Computed values

* V2AlC (P63/mmc), interstitial Os: PBEsol on r2SCAN geometries (remark: not checked against measurements) solution energy of Os relative to bulk Os 3.53 eV
* 1T-HfS2 (P-3m1), B on S's site: HSE06 r<sub>min</sub>(B–S), charge state q = +5 1.82 Å, displacement of B from the lattice site in charge state +5 2.90 Å, r<sub>min</sub>(B–S), charge state q = +3 1.93 Å, displacement of B from the lattice site in charge state +3 2.30 Å, r<sub>min</sub>(B–S), charge state q = +1 1.92 Å, displacement of B from the lattice site in charge state +1 1.96 Å
* wurtzite GaN (P63mc), Sc on Ga's site next to interstitial H, charge +1, atom: Sc with 4 N at 2.04 to 2.15 Å, part of the defect: HSE06 ΔSCF on r2SCAN geometries (remark: such values missed their lab check, which had only other elements) Sc 2p core-level binding energy shift relative to substitutional Sc on the Ga site in charge state 0 1.06 eV
* decomposition of adsorbed Mo(acac)3 to adsorbed Mo(acac)2 and adsorbed acetylacetonate on the molybdenum (110) surface precovered with 24.0 boron atoms per square nanometer, 1.75 nm² cell, acac: acetylacetonate: harmonic transition-state theory on optB88-vdW//rev-vdW-DF2 (remark: the same calculation in rev-vdW-DF2 missed its lab check on clean surfaces' barriers; the search may have missed a lower arrangement of the layer; DFT didn't follow the whole path; may be too fast, as any rise to the separated fragments isn't counted) log10 k<sub>f</sub>(200 °C) in s⁻¹ 9.5, log10 k<sub>f</sub>(300 °C) in s⁻¹ 10.6, log10 k<sub>f</sub>(400 °C) in s⁻¹ 11.4, log10 of the reactive uptake coefficient per gas-surface collision at T = 300 °C 0.0